Computed values

Q: What does r²SCAN+rVV10 give for BaBr3 [P21/m, no. 11]?
A: The interband ε2 (0.5 eV) is 0.00, the interband ε2 (0.75 eV) is 0.00, the interband ε2 (1 eV) is 0.00, the interband ε2 (1.25 eV) is 0.00, the interband ε2 (1.5 eV) is 0.02 and the interband ε2 (2 eV) is 0.11.

Q: What does r2SCAN give for Al13Fe2 [P-1, no. 2]?
A: The field gradient Vzz (Fe) is 3.15 ×10²¹ V/m² and the field gradient's asymmetry (Fe) is 0.36.

Q: What does r2SCAN give for H9Na2Tc [P-62m, no. 189]?
A: The electron mass (in the ab plane) is 3.5 m_e and the electron mass (along c) is 2.2 m_e.

Task: estimate the r²SCAN+rVV10 result for C14H10CdO6 [P2/c, no. 13].
Answer: electrons per atom (filled shells, Cd 4d) 10, band centre from the valence band top (filled shells, Cd 4d) -6.67 eV, electrons per atom (filled shells, H 1s) 0.6, band centre from the valence band top (filled shells, H 1s) -6.01 eV, electrons per atom (filled shells, C 2p) 2.7 and band centre from the valence band top (filled shells, C 2p) -4.91 eV

Task: estimate the r2SCAN result for GaSc2 [P63/mmc, no. 194].
Answer: mean Bader basin volume (Sc) 13.7 Å³ and mean Bader basin volume (Ga) 33.6 Å³

Task: estimate the r2SCAN result for As3Ni12Zn [P4/mmm, no. 123].
Answer: mean Bader charge (Ni) 0.01 e, mean Bader charge (Zn) 0.31 e and mean Bader charge (As) -0.15 e

Task: estimate the r2SCAN result for Ir2Sr5Zn5 [C2/m, no. 12].
Answer: mean Bader basin volume (Sr) 21.5 Å³, mean Bader basin volume (Ir) 32.3 Å³ and mean Bader basin volume (Zn) 30.7 Å³

Task: estimate the r2SCAN result for Ga3Ge2La3Rh [P-62m, no. 189].
Answer: plasma frequency 2.67 eV, rms Fermi velocity 3.78 ×10⁵ m/s, resistivity times mean free path 27.8 ×10⁻¹⁶ Ω m², lowest plasma frequency 2.26 eV, highest plasma frequency 3.35 eV and resistivity times mean free path along best axis 15.9 ×10⁻¹⁶ Ω m²

Task: estimate the r2SCAN result for Ca8InGa2 [Immm].
Answer: mean Bader basin volume (Ca) 18.8 Å³, mean Bader basin volume (In) 66.8 Å³ and mean Bader basin volume (Ga) 61.5 Å³

Q: What does r2SCAN give for Fr3CmSb2O6 [P-3m1, no. 164]?
A: The electron density of states mass is 3.4 m_e, the effective density of conduction states at 300 K is 1.5e+20 per cm³, the distance to the next conduction band of its spin is 0.00 eV, the hole mass is 1.7 m_e, the hole density of states mass is 1.7 m_e and the effective density of valence states at 300 K is 5.8e+19 per cm³.

Task: estimate the r2SCAN result for CaNi2AsP [I4mm].
Answer: elastic constant (C11) 216 GPa, elastic constant (C12) 38.5 GPa, elastic constant (C13) 66.9 GPa, elastic constant (C33) 163 GPa, elastic constant (C44) 72.6 GPa and elastic constant (C66) 40.5 GPa

Task: estimate the r2SCAN result for Mg2Pt3In2 [R-3m].
Answer: colour CIELAB (L*) 82, colour CIELAB (a*) 0.00, colour CIELAB (b*) 9 and colour CIELAB (C*) 9